Simulation summary

We ran HSE06 with spin–orbit coupling on free holes in SrZrO3 (strontium zirconium oxide) (space group Imma) and found that its S at carrier concentration 1e+18 cm⁻³ and T = 600 K is 811 μV K⁻¹, its S at carrier concentration 1e+19 cm⁻³ and T = 600 K is 613 μV K⁻¹, its S at carrier concentration 1e+20 cm⁻³ and T = 600 K is 416 μV K⁻¹ and its S at carrier concentration 1e+21 cm⁻³ and T = 600 K is 226 μV K⁻¹.